DFT results

Crystal; Space group; Method; net magnetization [μB/atom]
SnTa₂TeO₁₀; P1; r²SCAN; 0.00
platinum monoboride; P6₃/mmc; r²SCAN; 0.00